{"formula": "molybdenum (Mo)", "lab value": "a = 3.14 Å (bcc, 293 K), density = 10.2 g/cm³ (bc cubic, 293 K)", "xc": "DFT (PBEsol)", "cell length a [Å]": 3.128, "crystal density [g/cm^3]": 10.41, "⟨dNN⟩ [Å]": 2.709}